Ca3Sr4, (110)-oriented film, around 10 Å thick, {110} surface in the parent cubic setting, substitutional Ba on the outermost Ca sites | r²SCAN | electron work function: 2.6 eV
(001)-oriented monoclinic GaPt3Fe surface (C2/c, #15), film 8.7 angstroms in thickness | GGA-PBEsol | magnetic moment per atom: 0.7 μ_B/atom
(11-20)-oriented rhombohedral In5N4P surface (R3m, #160), film 3.6 angstroms in thickness | GGA-PBEsol | specific surface energy: 0.8 J m-2
Ga2Al2N3P (R3m), (11-20) surface, 6.5 Å film | HSE | electron affinity (EA): 3.4 eV
InBi2Se4 (R-3m), sheet, 2 layers | v2-sregTM | calculated band gap E_g: 0.0 eV
monoclinic ZrMgSi2O7 (C2, #5), neutral Cu_i center, 33 atoms per supercell, pure elements as reference | MS1 (remark: doubtful: it includes the strain energy of another functional's geometry) | formation enthalpy: 4.8 eV
orthorhombic AgAu5 (Cmmm, #65), Pd_Ag center, site fraction 1/6 | r²SCAN | substitution energy E_sub: -0.2 eV
(110)-oriented tetragonal Pb4SSe2Te surface (P4/mmm, #123), film 15.4 angstroms in thickness | r2SCAN+rVV10 | VBM depth below vacuum: 4.4 eV
B3 beryllium selenide, P_Be center, site fraction 1/27 | HSE (remark: doubtful: the run may have ended in a false, metastable or unconverged electronic or spin state) | calculated max. energy gap near E_F: 1.338 eV | calculated highest occupied to lowest unoccupied eigenvalue gap: 0.000 eV | net spin magnetic moment per cell: 0.250 μB | highest spin moment of any atom: 0.095 μB; vs measured: undoped BeSe (F-43m): band gap = 4.0 eV
triclinic Ta3S5 (P1, #1) | HSE | calculated highest occupied to lowest unoccupied eigenvalue gap: 0.026 eV
monoclinic PdTi4S8 (C2/m, #12), neutral Pd_i center, 26 atoms per supercell, pure elements as reference | BEEF-vdW (remark: doubtful: it includes the strain energy of another functional's geometry) | formation enthalpy: 0.2 eV
(100)-oriented tetragonal Fe2La3B2N3 surface (I4/mmm, #139), film 3.6 angstroms in thickness | r2SCAN+rVV10 | magnetic moment per atom: 0.6 μ_B/atom